DFT results

According to HSE06 ΔSCF on r²SCAN+rVV10 geometries, a C atom (in a molecule with no bond to the surface; bonded to H, 2 C and Ru; C-C 1.42 Å, C-Ru 2.22 Å; one of 6 alike) of intact adsorbed (benzene)(1,3-cyclohexadiene)ruthenium on amorphous SiO2 bearing 4.1 OH groups per square nanometer (θ = 0.69 nm⁻²) (remark: its lab check passed, but had no case like this; one small patch, and a learned potential made the glass; the surface is metastable, as it has a lower form) has an EB(C 1s) (adsorbate-free surface E_vac = 0, calibrated to one experimental line) of 290.24 eV.